{"formula": "gas-phase reaction BiBr → Bi + Br", "xc": "a collision-limit estimate on PBE0-D3(BJ)", "remark": "not checked against measurements; spin-orbit coupling is treated only roughly", "common logarithm of an upper bound on the high-pressure-limit rate constant in s⁻¹ at 200 °C": -13.7, "common logarithm of an upper bound on the high-pressure-limit rate constant in s⁻¹ at 300 °C": -8.8, "common logarithm of an upper bound on the high-pressure-limit rate constant in s⁻¹ at 400 °C": -5.3}
{"formula": "the gas-phase reaction Sn(Me-amd)2 → Sn(Me-amd) + Me-amd", "case": "Me-amd: N,N'-dimethylacetamidinato", "xc": "a collision-limit estimate on ωB97M-V//PBE0-D3(BJ)", "remark": "not checked against measurements", "common logarithm of an upper bound on the high-pressure-limit rate constant in s⁻¹ at 200 °C": -13.4, "common logarithm of an upper bound on the high-pressure-limit rate constant in s⁻¹ at 300 °C": -7.5, "common logarithm of an upper bound on the high-pressure-limit rate constant in s⁻¹ at 400 °C": -3.4}
{"formula": "gas-phase reaction ZnHCl → ZnH + Cl", "xc": "a collision-limit estimate on ωB97M(2)//PBE0-D3(BJ)", "remark": "not checked against measurements", "common logarithm of an upper bound on the high-pressure-limit rate constant in s⁻¹ at 200 °C": -33.7, "common logarithm of an upper bound on the high-pressure-limit rate constant in s⁻¹ at 300 °C": -25.0, "common logarithm of an upper bound on the high-pressure-limit rate constant in s⁻¹ at 400 °C": -18.9}
{"formula": "gas-phase reaction MnI(CO)5 → Mn(CO)5 + I", "xc": "a collision-limit estimate on PBE0-D3(BJ)", "remark": "not checked against measurements", "common logarithm of an upper bound on the high-pressure-limit rate constant in s⁻¹ at 200 °C": -6.2, "common logarithm of an upper bound on the high-pressure-limit rate constant in s⁻¹ at 300 °C": -2.1, "common logarithm of an upper bound on the high-pressure-limit rate constant in s⁻¹ at 400 °C": 0.7}
{"formula": "gas-phase reaction AlCl2(NiPr2) → AlCl2 + NiPr2", "xc": "a collision-limit estimate on PBE0-D3(BJ)", "remark": "not checked against measurements", "common logarithm of an upper bound on the high-pressure-limit rate constant in s⁻¹ at 200 °C": -19.7, "common logarithm of an upper bound on the high-pressure-limit rate constant in s⁻¹ at 300 °C": -12.8, "common logarithm of an upper bound on the high-pressure-limit rate constant in s⁻¹ at 400 °C": -7.9}
{"formula": "the gas-phase reaction SiMe2F2 → SiMeF2 + Me", "xc": "a collision-limit estimate on ωB97M-V//PBE0-D3(BJ)", "remark": "not checked against measurements", "common logarithm of an upper bound on the high-pressure-limit rate constant in s⁻¹ at 200 °C": -27.2, "common logarithm of an upper bound on the high-pressure-limit rate constant in s⁻¹ at 300 °C": -19.2, "common logarithm of an upper bound on the high-pressure-limit rate constant in s⁻¹ at 400 °C": -13.6}
{"formula": "gas-phase reaction GeHI3 → GeI3 + H", "xc": "a collision-limit estimate on r²SCAN-D4//PBE0-D3(BJ)", "remark": "not checked against measurements", "common logarithm of an upper bound on the high-pressure-limit rate constant in s⁻¹ at 200 °C": -13.4, "common logarithm of an upper bound on the high-pressure-limit rate constant in s⁻¹ at 300 °C": -8.1, "common logarithm of an upper bound on the high-pressure-limit rate constant in s⁻¹ at 400 °C": -4.4}
{"formula": "gas-phase reaction Ru(CO)3 → Ru(CO)2 + CO", "xc": "a collision-limit estimate on CCSD(T)//PBE0-D3(BJ)", "remark": "not checked against measurements; a ground state's spin is unsure", "common logarithm of an upper bound on the high-pressure-limit rate constant in s⁻¹ at 200 °C": 0.7, "common logarithm of an upper bound on the high-pressure-limit rate constant in s⁻¹ at 300 °C": 3.6, "common logarithm of an upper bound on the high-pressure-limit rate constant in s⁻¹ at 400 °C": 5.6}
{"formula": "gas-phase reaction GeCl3Br → GeCl3 + Br", "xc": "a collision-limit estimate on ωB97M-V//PBE0-D3(BJ)", "remark": "not checked against measurements", "common logarithm of an upper bound on the high-pressure-limit rate constant in s⁻¹ at 200 °C": -15.9, "common logarithm of an upper bound on the high-pressure-limit rate constant in s⁻¹ at 300 °C": -10.1, "common logarithm of an upper bound on the high-pressure-limit rate constant in s⁻¹ at 400 °C": -6.1}
{"formula": "gas-phase reaction TeH(OtBu) → TeH + OtBu", "xc": "a collision-limit estimate on ωB97M(2)//PBE0-D3(BJ)", "remark": "not checked against measurements; spin-orbit coupling is treated only roughly", "common logarithm of an upper bound on the high-pressure-limit rate constant in s⁻¹ at 200 °C": -5.9, "common logarithm of an upper bound on the high-pressure-limit rate constant in s⁻¹ at 300 °C": -1.8, "common logarithm of an upper bound on the high-pressure-limit rate constant in s⁻¹ at 400 °C": 1.0}
{"formula": "the gas-phase reaction BiMe2(NHMe) → BiMe2 + NHMe", "xc": "a collision-limit estimate on ωB97M-V//PBE0-D3(BJ)", "remark": "not checked against measurements", "common logarithm of an upper bound on the high-pressure-limit rate constant in s⁻¹ at 200 °C": -3.4, "common logarithm of an upper bound on the high-pressure-limit rate constant in s⁻¹ at 300 °C": 0.4, "common logarithm of an upper bound on the high-pressure-limit rate constant in s⁻¹ at 400 °C": 3.1}
{"formula": "gas-phase reaction Rh(allyl)(cod) → Rh(allyl) + cod", "case": "cod: 1,5-cyclooctadiene", "xc": "a collision-limit estimate on ωB97M(2)//PBE0-D3(BJ)", "remark": "not checked against measurements", "common logarithm of an upper bound on the high-pressure-limit rate constant in s⁻¹ at 200 °C": -14.8, "common logarithm of an upper bound on the high-pressure-limit rate constant in s⁻¹ at 300 °C": -8.8, "common logarithm of an upper bound on the high-pressure-limit rate constant in s⁻¹ at 400 °C": -4.6}